Computed values

gaseous AsF5⁻, doublet, anion of: arsenic pentafluoride by ωB97X-D3(BJ) → shortest center-to-ligand As-F distance 1.729 Å, longest As(center)–F(ligand) distance 1.808 Å, smallest ∠(F–As–F) 90 °, largest angle subtended at As by two F atoms 179 °
gas-phase reaction Bi(OEt)3 → Bi(OH)(OEt)2 + C2H4 by ωB97M(2)//PBE0-D3(BJ) (remark: not checked against measurements) → one-step activation enthalpy at 298 K 251.3 kJ/mol
one W atom on free-standing pristine monolayer 1T-TiS2 by RPBE on r²SCAN+rVV10 geometries (remark: the same calculation in r2SCAN+rVV10 missed its lab check) → saddle-point energy for permeation relative to the free atom -4.45 eV
free-standing ZrO₂ slab (parent phase: polar orthorhombic Pca21, orientation: (001), cation layers: 6), polar axis c, with 1 × (O added as a peroxide) on each face per 27 Å² cell, faces named by its polarization as cut by LDA on r²SCAN+rVV10 geometries (remark: not checked against measurements) → ΔE_bulk of the parent phase relative to the m-phase (P21/c) 40.1 meV per cation
diamond cubic silicon (Fd3̄m), substitutional zinc dopant adjacent to a substitutional germanium dopant (Zn_Si–Ge_Si), charge +1, spin 3/2, about C3v symmetry, nucleus: Si with 4 Si at 2.35 to 2.36 Å, 3.82 Å from the atom with the most spin, mean of 3 alike by PBEsol on HSE06 geometries (remark: the ground state is unsure; probably depends on the cell's size; sensitive to the k-mesh; the isotropic part lacks core polarization) → isotropic hyperfine constant a(²⁹Si) -0.87 MHz, anisotropic part b of the silicon-29 hyperfine interaction (where A∥ = a + 2b) -1.08 MHz
beta-silicon nitride, palladium on the silicon site (Pd_Si), spin state with total moment 1 μB for defect charge +1 and 2 μB for defect charge 0 by DD-r²SCAN (remark: the spin is unsure; such values missed their lab check) → vertical luminescence energy for conduction-band electron capture, initial defect charge +1 5.62 eV, E_abs for electron photoemission to the conduction band from q = 0 (vertical) 6.77 eV, vertical emission energy for recombination of a valence band hole with the defect in charge state 0 0.18 eV, vertical photoionization energy for hole emission from charge state +1 1.33 eV
ZB gallium arsenide, phosphorus on the gallium site (P_Ga), charge +1, spin 1/2, about C3v symmetry, nucleus: P with 4 As at 2.42 to 2.46 Å, part of the defect, 2.46 Å from the atom with the most spin by HSE06 hybrid DFT (remark: the isotropic part lacks core polarization) → ³¹P isotropic hyperfine interaction a_iso 2914 MHz, axial hyperfine parameter b of phosphorus-31 (with A∥ = a + 2b) 11.8 MHz
Ni(CH₃N(CH₂)CH₂CH(CH₃)O)(ads) on Ni(111) by rev-vdW-DF2 → shortest bond from adsorbate Ni to surface Ni 2.29 Å, minimum bond length from adsorbed-species oxygen to surface nickel 1.98 Å, d(Ni–C) in the adsorbate 1.89 Å, d(Ni–N) in the adsorbate 1.94 Å, longest carbon-nitrogen bond length in the adsorbate 1.49 Å, longest C–C bond in the adsorbed species 1.53 Å